{"compound": "HfNb₂P (hafnium niobium phosphide)", "space_group": "Cmcm", "system": "Ti substitutional on Hf, 1-in-6 replacement", "method": "vdW-DF2", "density of states within about 0.4 eV of the Fermi level [states/eV per atom]": 0.567}
{"compound": "Li₂AuGe (lithium gold germanide)", "space_group": "F4̄3m", "method": "r²SCAN+rVV10", "density of states within about 0.4 eV of the Fermi level [states/eV per atom]": 0.237}
{"compound": "Mg₂Fe₃P (magnesium iron phosphide)", "space_group": "R3̄m", "method": "HSE06", "remark": "not the ground state", "density of states within about 0.4 eV of the Fermi level [states/eV per atom]": 0.435, "spin polarisation near the Fermi level [%]": -36.22, "largest spin moment on one atom [μB]": 2.639}
{"compound": "Al₄RuCo₅WTi", "space_group": "Pmmm", "method": "r2SCAN", "density of states within about 0.4 eV of the Fermi level [states/eV per atom]": 0.329, "spin polarisation near the Fermi level [%]": 55.07, "largest spin moment on one atom [μB]": 0.961, "energy of mixing from TiWRu6Al4 and TiWCo6Al4 in the Pmmm structure [meV/atom]": 29.83}
{"compound": "La2Mn3RhP4", "space_group": "P-4m2", "method": "HISS", "density of states within about 0.4 eV of the Fermi level [states/eV per atom]": 0.426}
{"compound": "SrCuPtGe₂ (strontium copper platinum germanide)", "space_group": "I4̄m2", "system": "Si substitutional on Ge, 1-in-10 replacement", "method": "optB88-vdW", "density of states within about 0.4 eV of the Fermi level [states/eV per atom]": 0.455}
{"compound": "WPt₆In intermetallic", "space_group": "P4/mmm", "method": "HSE06", "density of states within about 0.4 eV of the Fermi level [states/eV per atom]": 0.478}
{"compound": "YNi₄Sb₂ (yttrium nickel antimonide)", "space_group": "P4₂/mnm", "system": "neutral vacancy on the Y sublattice, periodic cell with 28 atoms", "method": "r²SCAN+SOC", "density of states within about 0.4 eV of the Fermi level [states/eV per atom]": 0.831}